First-principles data

formula	system	theory	remark	log₁₀[r(1 Torr, 600 °C)/s⁻¹] for reaction from the gas phase (r per free site)
Ge(100)-(2×1), with one H on each dimer atom	etch step (*Ge)2(*GeH)Ge• + CCl4(g) → (*Ge)2(*GeH)GeCl + CCl3(g) (the dangling bond taking Cl from CCl4), 1.28 nm² cell	transition-state theory on rev-vdW-DF2//r2SCAN+rVV10	r2SCAN+rVV10 missed its lab check on barriers; semilocal DFT tends to lower or remove radicals' barriers	3.9